When orthorhombic TaNb3P4 (space group Pmmm) is calculated with PBEsol, the ρ is 7.657 g/cm³, the mean NN distance is 2.493 angstrom, the cell length a is 3.533 angstrom, the b lattice parameter is 5.029 angstrom, the cell length c is 7.122 angstrom and the P-site bond length averaged over the 6 nearest neighbours is 2.511 angstrom.

When tetragonal Hf2ZrTiSe8 (space group P-42m) is calculated with LDA, the ρ is 7.091 g/cm³, the mean NN distance is 2.566 angstrom, the cell length a is 6.389 angstrom, the cell length c is 6.470 angstrom and the mean radius of the first coordination shell around the selenium site is 2.609 angstrom.

When rhombohedral Sn2Zr2CGe3 (space group R3m) is calculated with r2SCAN, the ρ is 5.434 g/cm³, the mean NN distance is 2.472 angstrom, the cell length a is 4.056 angstrom, the cell length c is 41.82 angstrom and the Zr-site bond length averaged over the 4 nearest neighbours is 2.538 angstrom.

When In2BiSe4 (space group P4/nnc) is calculated with r2SCAN, the ρ is 5.719 g/cm³, the mean NN distance is 2.665 angstrom, the cell length a is 7.992 angstrom, the cell length c is 13.72 angstrom and the In-site bond length averaged over the 4 nearest neighbours is 2.617 angstrom.

We ran PBEsol on GaAlInN3 (space group P3m1) and found that its ρ is 6.961 g/cm³, its mean NN distance is 2.124 angstrom, its cell length a is 3.046 angstrom, its cell length c is 7.530 angstrom and its Ga-site bond length averaged over the 6 nearest neighbours is 2.131 angstrom.

When tetragonal SrVPb2 (space group I4/mmm) is calculated with PBEsol, the ρ is 8.215 g/cm³, the mean NN distance is 2.981 angstrom, the cell length a is 4.362 angstrom, the cell length c is 23.50 angstrom and the mean radius of the first coordination shell around the lead site is 3.146 angstrom.

We ran PBE+D3(BJ) on trigonal TiVS4 (space group P-3m1) and found that its ρ is 3.709 g/cm³, its mean NN distance is 2.373 angstrom, its cell length a is 3.260 angstrom, its cell length c is 22.09 angstrom and its Ti-site bond length averaged over the 6 nearest neighbours is 2.388 angstrom.

We ran PBE on beta-MnAu and found that its ρ is 12.79 g/cm³, its mean NN distance is 2.769 angstrom, its cell length a is 3.198 angstrom and its Au-site bond length averaged over the 8 nearest neighbours is 2.769 angstrom. Measurements on it find a = 3.255 Å (β, CsCl type).

We ran PBEsol on tetragonal ZrS2 (space group I41/amd) and found that its ρ is 3.742 g/cm³, its mean NN distance is 2.528 angstrom, its cell length a is 5.047 angstrom, its cell length c is 10.82 angstrom and its minimum pair distance r_min around Zr sites is 2.528 angstrom. As measured, ZrS2 (hexagonal, P-3m1) has a density of 3.87 g/cm³.

We ran PBEsol on rhombohedral AgNa3O2 (space group R-3m) and found that its ρ is 2.954 g/cm³, its mean NN distance is 2.084 angstrom, its cell length a is 7.196 angstrom, its cell length c is 7.853 angstrom and its Na-site bond length averaged over the 2 nearest neighbours is 2.167 angstrom.

When rhombohedral InAlO3 (space group R3c) is calculated with PBEsol, the ρ is 6.171 g/cm³, the mean NN distance is 1.935 angstrom, the cell length a is 5.151 angstrom, the cell length c is 13.34 angstrom and the Al-site bond length averaged over the 6 nearest neighbours is 1.939 angstrom.

We ran PBE on tetragonal MnO (space group I-4m2) and found that its ρ is 4.629 g/cm³, its mean NN distance is 2.024 angstrom, its cell length a is 3.386 angstrom, its cell length c is 4.440 angstrom and its Mn-site bond length averaged over the 4 nearest neighbours is 2.024 angstrom. In experiments on MnO (Fm-3m), the density is 5.39 g/cm³ (single crystal, 298 K).

We ran PBEsol on half-Heusler ZrNiSn (space group F-43m) (-2% biaxial strain in the (001) plane) and found that its ρ is 8.207 g/cm³, its mean NN distance is 2.604 angstrom, its shortest center-to-vertex distance in the Sn coordination polyhedron is 2.604 angstrom, its first-shell Sn bond distance (max.) is 2.604 angstrom and its ε_zz (z normal to the (001) plane) is 1.212 %. In experiments on unstrained ZrNiSn (MgAgAs type, F-43m), the density is 7.81 g/cm³ (X-ray density, X-ray powder diffraction).

We ran PBEsol on cubic Li3As (space group Pm-3m) and found that its ρ is 2.612 g/cm³, its mean NN distance is 2.781 angstrom, its cell length a is 3.933 angstrom and its Li-site bond length averaged over the 12 nearest neighbours is 2.781 angstrom. When Li3As (hexagonal, P63/mmc) is measured, the density is 2.42 g/cm³ (calculated from crystal structure).

When WTaC2 (space group P4/mmm) is calculated with PBE, the ρ is 14.90 g/cm³, the mean NN distance is 2.209 angstrom, the cell length a is 3.124 angstrom, the cell length c is 4.440 angstrom and the W-site bond length averaged over the 6 nearest neighbours is 2.213 angstrom.

When CsCl-type RuAl (-3% uniaxial strain along [001]) is calculated with PBEsol, the ρ is 8.153 g/cm³, the mean NN distance is 2.569 angstrom, the shortest center-to-vertex distance in the Ru coordination polyhedron is 2.569 angstrom, the first-shell Ru bond distance (max.) is 2.569 angstrom and the mean ε_trans is 0.989 %. In experiments on unstrained RuAl (CsCl type (B2), Pm-3m), the density is 7.87 g/cm³ (theoretical density).

When V2Pt2SSe7 (space group P3m1) is calculated with PBE+D3(BJ), the ρ is 7.561 g/cm³, the mean NN distance is 2.493 angstrom, the cell length a is 3.601 angstrom, the cell length c is 21.06 angstrom and the V-site bond length averaged over the 6 nearest neighbours is 2.505 angstrom.

When SrCaNb2O6 (space group P4/mmm) is calculated with r2SCAN, the ρ is 5.247 g/cm³, the mean NN distance is 2.168 angstrom, the cell length a is 4.020 angstrom, the cell length c is 8.018 angstrom and the Nb-site bond length averaged over the 6 nearest neighbours is 2.008 angstrom.

We ran PBEsol on RbBi (space group P4/mmm) and found that its ρ is 6.933 g/cm³, its mean NN distance is 3.496 angstrom, its cell length a is 3.496 angstrom, its cell length c is 5.770 angstrom and its Rb-site bond length averaged over the 12 nearest neighbours is 3.698 angstrom.

When hexagonal GaN (space group P63/mmc) is calculated with PBE, the ρ is 6.953 g/cm³, the mean NN distance is 2.155 angstrom, the cell length a is 3.009 angstrom, the cell length c is 5.101 angstrom and the minimum pair distance r_min around Ga sites is 2.155 angstrom. Experiment gives GaN (zincblende, wurtzite) a density of 6.1 g/cm³ (300 K).

We ran LDA on monoclinic Cu2Tl2SSe3 (space group C2) and found that its ρ is 7.098 g/cm³, its mean NN distance is 2.368 angstrom, its cell length a is 12.85 angstrom, its b lattice parameter is 5.725 angstrom, its cell length c is 5.720 angstrom and its interaxial angle β in the conventional cell is 116.4 deg.

We ran r2SCAN on MgLaYO4 (space group I4mm) and found that its ρ is 5.885 g/cm³, its mean NN distance is 2.072 angstrom, its cell length a is 3.828 angstrom, its cell length c is 12.17 angstrom and its mean radius of the first coordination shell around the yttrium site is 2.226 angstrom.

We ran PBE on trigonal Hg2ZnS2Se (space group P3m1) and found that its ρ is 6.533 g/cm³, its mean NN distance is 2.519 angstrom, its cell length a is 4.157 angstrom and its Hg-site bond length averaged over the 4 nearest neighbours is 2.609 angstrom.

We ran PBE+D3(BJ) on monoclinic Sn4S5Se3 (space group Cm) (Cm order with 50% unlike pairs) and found that its ρ is 5.090 g/cm³, its mean NN distance is 2.619 angstrom, its cell length a is 24.44 angstrom, its b lattice parameter is 3.735 angstrom, its cell length c is 6.456 angstrom and its interaxial angle β in the conventional cell is 105.1 deg.